Simulation summary

Cs4Br2IClF4 [Amm2] / PET-MAD-S 1.6 (machine-learned potential) / volume 31.4 Å³ per atom
ordered AlAs0.25P0.75 [Pmm2] / GGA-PBEsol / volume 21.0 Å³ per atom